rhombohedral GaScZn3O6 in R3m, #160 by r2SCAN -> r2SCAN Boltzmann-transport lattice thermal conductivity κl along the best-conducting direction at 300 K 23.61 W/m-K, phonon mean-free-path at a normalised accumulated thermal conductivity of 0.5 at 300 K (Peierls–Boltzmann equation, r²SCAN) 73.4 nm, average lattice thermal conductivity κL at 300 K without isotope scattering (Boltzmann transport equation, r2SCAN) 19.81 W/m-K, 4ph scattering rate Γ_4ph normalised by the total rate for heat-carrying modes at 300 K (BTE with r2SCAN force constants) 7 %
orthorhombic ordered Ba2Hg0.5Zn0.5As2 in I222, #23, temperature: 300 by r²SCAN+rVV10 -> r2SCAN Boltzmann-transport lattice thermal conductivity κl along the best-conducting direction at 300 K 0.79 W/m-K, r2SCAN BTE phonon thermal conductivity κph in the direction of poorest heat conduction at 300 K 0.69 W/m-K, κL anisotropy (max/min) at 300 K from the r²SCAN phonon BTE 1.14, average lattice thermal conductivity κL at 300 K without isotope scattering (Boltzmann transport equation, r2SCAN) 0.74 W/m-K, r2SCAN BTE mode-averaged phonon linewidth normalized by frequency at 300 K 3.7 %, off-diagonal fraction κOD/κL at 300 K (BTE, r2SCAN) 17 %
monoclinic Cd2Sr5Se7 in C2/m, #12, temperature: 300 by r²SCAN+rVV10 -> r2SCAN Boltzmann-transport lattice thermal conductivity κl along the best-conducting direction at 300 K 1.21 W/m-K, r2SCAN BTE phonon thermal conductivity κph in the direction of poorest heat conduction at 300 K 0.99 W/m-K, κL anisotropy (max/min) at 300 K from the r²SCAN phonon BTE 1.23, average lattice thermal conductivity κL at 300 K without isotope scattering (Boltzmann transport equation, r2SCAN) 1.12 W/m-K, mode-averaged phonon linewidth normalized by frequency at 300 K in r2SCAN with van der Waals corrections 5.8 %, proportion of κ_lat due to interband phonon tunnelling at 300 K (r2SCAN with vdW interactions) 36 %
CsAsTeO6 in P312 by r2SCAN -> r2SCAN Boltzmann-transport lattice thermal conductivity κl along the best-conducting direction at 300 K 8.81 W/m-K, phonon mean-free-path at a normalised accumulated thermal conductivity of 0.5 at 300 K (Peierls–Boltzmann equation, r²SCAN) 20.3 nm, average lattice thermal conductivity κL at 300 K without isotope scattering (Boltzmann transport equation, r2SCAN) 6.35 W/m-K, 4ph scattering rate Γ_4ph normalised by the total rate for heat-carrying modes at 300 K (BTE with r2SCAN force constants) 8 %
rhombohedral HgCeN2 in R-3m, #166, temperature: 300 by r2SCAN -> r2SCAN Boltzmann-transport lattice thermal conductivity κl along the best-conducting direction at 300 K 28.53 W/m-K, r2SCAN BTE phonon thermal conductivity κph in the direction of poorest heat conduction at 300 K 15.04 W/m-K, κL anisotropy (max/min) at 300 K from the r²SCAN phonon BTE 1.90, average lattice thermal conductivity κL at 300 K without isotope scattering (Boltzmann transport equation, r2SCAN) 19.77 W/m-K, r2SCAN BTE mode-averaged phonon linewidth normalized by frequency at 300 K 2.1 %, off-diagonal fraction κOD/κL at 300 K (BTE, r2SCAN) 1 %
trigonal YCaNaF6 in P3, #143, temperature: 300 by r2SCAN -> r2SCAN Boltzmann-transport lattice thermal conductivity κl along the best-conducting direction at 300 K 4.73 W/m-K, lattice thermal conductivity along the least conductive direction at 300 K (r2SCAN) 2.90 W/m-K, lattice thermal conductivity anisotropy κ_max/κ_min at 300 K (r2SCAN) 1.6, average lattice thermal conductivity κL at 300 K without isotope scattering (Boltzmann transport equation, r2SCAN) 3.51 W/m-K, r2SCAN BTE mode-averaged phonon linewidth normalized by frequency at 300 K 2.9 %, phonon mean-free-path at a normalised accumulated thermal conductivity of 0.5 at 300 K (Peierls–Boltzmann equation, r²SCAN) 8.7 nm
rhombohedral RhPS in R3, #146, temperature: 300 by r2SCAN -> r2SCAN Boltzmann-transport lattice thermal conductivity κl along the best-conducting direction at 300 K 39.81 W/m-K, r2SCAN BTE phonon thermal conductivity κph in the direction of poorest heat conduction at 300 K 37.01 W/m-K, κL anisotropy (max/min) at 300 K from the r²SCAN phonon BTE 1.08, average lattice thermal conductivity κL at 300 K without isotope scattering (Boltzmann transport equation, r2SCAN) 38.50 W/m-K, r2SCAN BTE mode-averaged phonon linewidth normalized by frequency at 300 K 0.2 %, off-diagonal fraction κOD/κL at 300 K (BTE, r2SCAN) 0.0 %
CdNiF6 in P312, temperature: 300 by r²SCAN+U -> r2SCAN Boltzmann-transport lattice thermal conductivity κl along the best-conducting direction at 300 K 3.66 W/m-K, r2SCAN BTE phonon thermal conductivity κph in the direction of poorest heat conduction at 300 K 1.88 W/m-K, κL anisotropy (max/min) at 300 K from the r²SCAN phonon BTE 1.95, average lattice thermal conductivity κL at 300 K without isotope scattering (Boltzmann transport equation, r2SCAN) 2.48 W/m-K, mode-averaged phonon linewidth normalized by frequency at 300 K with the r2SCAN meta-GGA 5.1 %, phonon mean-free-path at a normalised accumulated thermal conductivity of 0.5 at 300 K (Peierls–Boltzmann equation, r²SCAN) 10.3 nm
monoclinic CeBa2Rb2O5 in C2, #5, temperature: 300 by r2SCAN -> r2SCAN Boltzmann-transport lattice thermal conductivity κl along the best-conducting direction at 300 K 2.10 W/m-K, r2SCAN BTE phonon thermal conductivity κph in the direction of poorest heat conduction at 300 K 1.52 W/m-K, κL anisotropy (max/min) at 300 K from the r²SCAN phonon BTE 1.38, average lattice thermal conductivity κL at 300 K without isotope scattering (Boltzmann transport equation, r2SCAN) 1.73 W/m-K, r2SCAN BTE mode-averaged phonon linewidth normalized by frequency at 300 K 5.1 %, off-diagonal fraction κOD/κL at 300 K (BTE, r2SCAN) 17 %
RbSbB2O6 in Cc by r2SCAN -> r2SCAN Boltzmann-transport lattice thermal conductivity κl along the best-conducting direction at 300 K 2.68 W/m-K, phonon mean-free-path at a normalised accumulated thermal conductivity of 0.5 at 300 K (Peierls–Boltzmann equation, r²SCAN) 10.6 nm, average lattice thermal conductivity κL at 300 K without isotope scattering (Boltzmann transport equation, r2SCAN) 1.96 W/m-K, 4ph scattering rate Γ_4ph normalised by the total rate for heat-carrying modes at 300 K (BTE with r2SCAN force constants) 30 %
matlockite-type barium fluoroiodide in P4/nmm, #129, temperature: 300 by r2SCAN -> r2SCAN Boltzmann-transport lattice thermal conductivity κl along the best-conducting direction at 300 K 1.96 W/m-K, r2SCAN BTE phonon thermal conductivity κph in the direction of poorest heat conduction at 300 K 1.05 W/m-K, κL anisotropy (max/min) at 300 K from the r²SCAN phonon BTE 1.87, average lattice thermal conductivity κL at 300 K without isotope scattering (Boltzmann transport equation, r2SCAN) 1.65 W/m-K, r2SCAN BTE mode-averaged phonon linewidth normalized by frequency at 300 K 3.8 %, off-diagonal fraction κOD/κL at 300 K (BTE, r2SCAN) 6 %
ThCu2P2 in P-3m1, temperature: 300 by r2SCAN -> r2SCAN Boltzmann-transport lattice thermal conductivity κl along the best-conducting direction at 300 K 10.75 W/m-K, average lattice thermal conductivity κL at 300 K without isotope scattering (Boltzmann transport equation, r2SCAN) 9.08 W/m-K, 4ph scattering rate Γ_4ph normalised by the total rate for heat-carrying modes at 300 K (BTE with r2SCAN force constants) 34 %, phonon mean-free-path at a normalised accumulated thermal conductivity of 0.5 at 300 K (Peierls–Boltzmann equation, r²SCAN) 43.7 nm
cubic NbAu3Te4 in P-43m, #215, temperature: 300 by r2SCAN -> r2SCAN Boltzmann-transport lattice thermal conductivity κl along the best-conducting direction at 300 K 2.54 W/m-K, average lattice thermal conductivity κL at 300 K without isotope scattering (Boltzmann transport equation, r2SCAN) 2.54 W/m-K, 4ph scattering rate Γ_4ph normalised by the total rate for heat-carrying modes at 300 K (BTE with r2SCAN force constants) 17 %, phonon mean-free-path at a normalised accumulated thermal conductivity of 0.5 at 300 K (Peierls–Boltzmann equation, r²SCAN) 152.5 nm, aa component of the lattice thermal conductivity tensor at 300 K (BTE with r2SCAN force constants) 2.54 W/m-K, r2SCAN lattice thermal conductivity κL in the b direction at 300 K from the phonon Boltzmann equation 2.54 W/m-K
orthorhombic Sc2CaS4 in Pnma, #62, temperature: 300 by r2SCAN -> r2SCAN Boltzmann-transport lattice thermal conductivity κl along the best-conducting direction at 300 K 5.37 W/m-K, average lattice thermal conductivity κL at 300 K without isotope scattering (Boltzmann transport equation, r2SCAN) 3.35 W/m-K, 4ph scattering rate Γ_4ph normalised by the total rate for heat-carrying modes at 300 K (BTE with r2SCAN force constants) 13 %, phonon mean-free-path at a normalised accumulated thermal conductivity of 0.5 at 300 K (Peierls–Boltzmann equation, r²SCAN) 12.6 nm
hexagonal sodium sulfide in P-62m, #189, temperature: 300 by r2SCAN -> r2SCAN Boltzmann-transport lattice thermal conductivity κl along the best-conducting direction at 300 K 1.72 W/m-K, r2SCAN BTE phonon thermal conductivity κph in the direction of poorest heat conduction at 300 K 1.38 W/m-K, κL anisotropy (max/min) at 300 K from the r²SCAN phonon BTE 1.24, average lattice thermal conductivity κL at 300 K without isotope scattering (Boltzmann transport equation, r2SCAN) 1.49 W/m-K, r2SCAN BTE mode-averaged phonon linewidth normalized by frequency at 300 K 5.2 %, phonon mean-free-path at a normalised accumulated thermal conductivity of 0.5 at 300 K (Peierls–Boltzmann equation, r²SCAN) 5.0 nm
cubic sodium tungstate in Fd-3m, #227, temperature: 300 by r2SCAN -> r2SCAN Boltzmann-transport lattice thermal conductivity κl along the best-conducting direction at 300 K 2.43 W/m-K, average lattice thermal conductivity κL at 300 K without isotope scattering (Boltzmann transport equation, r2SCAN) 2.46 W/m-K, 4ph scattering rate Γ_4ph normalised by the total rate for heat-carrying modes at 300 K (BTE with r2SCAN force constants) 12 %, phonon mean-free-path at a normalised accumulated thermal conductivity of 0.5 at 300 K (Peierls–Boltzmann equation, r²SCAN) 10.6 nm